PBEsol run on Sc2TaNbN4 [P-6m2], (11-20) surface, 4.6 Å film (remark: doubtful: it includes the strain energy of another functional's geometry) finished: surface energy = 3.21 J m⁻²
PBE run on alpha-Ti (0001) surface, d_slab = 13.8 Å finished: surface energy = 1.97 J m⁻² [experiment: Ti (P63/mmc): mean surface energy 1.7 J/m²]
r2SCAN run on diamond-cubic Ge finished: near-Fermi-level density of states (DOS, window half-width ≈ 0.4 eV) = 0.018 states/eV per atom
PBE run on AgGaO2 (11-20) surface [P3m1, No. 156], d_slab = 4.7 Å finished: ionization potential = 6.14 eV
HSE06@PBE run on zinc-blende SiGe [F-43m], (110) surface, 7.8 Å film, hydrogen-capped finished: ionization potential = 4.93 eV
PBE run on AuAlO2 (11-20) surface [R-3m, No. 166], d_slab = 4.3 Å finished: EA = 3.85 eV
PBE0@PBE run on GaAsP2 [Cm], sheet, 1 layer finished: calculated minimum vertical band gap = 1.801 eV
r2SCAN run on cubic Laves phase HfV2, neutral Hf-on-vanadium antisite (Hf(V)), 24 atoms per supercell finished: mean radial shift ⟨Δr⟩ of the defect's first neighbours (negative if inward) = 0.186 Å, maximum host-atom displacement Δr_max = 0.208 Å